Calculated properties

With r2SCAN, we obtain for the (10-11) surface of Ag2Al3 (R-3m) (10.2 Å film) a surface energy of 0.97 J m-2. With GFN1-xTB (tight binding), we obtain for GeN<sub>4</sub>Si<sub>2</sub> (P2<sub>1</sub>/m, #11) a volume of 11.8 Å^3/atom.